Task: estimate the SevenNet-0 (machine-learned potential) result for a neutral S vacancy (site 4 of 4) in CdZn7S6Te2 (Cm) (32-atom cell, from the pure elements).
Answer: defect formation enthalpy ΔH$_{f}$ 3.40 eV

Q: What does HSE06 hybrid DFT give for bromine on the oxygen site (site 1 of 2) in Mg$_{2}$SiO$_{4}$ (dimagnesium silicate) (P$\bar{3}$m1) (substitution level 1/24) (remark: doubtful: it includes the strain energy of another functional's geometry)?
A: The ΔE$_{sub}$ is 10.40 eV.